revPBE predicts that a neutral Ge-site vacancy in cubic C₃GeSi₄ (P4̄3m) (32-atom cell) (remark: doubtful) has a density of states N(E) averaged over approximately E_F ± 0.4 eV of 0.158 states/eV per atom.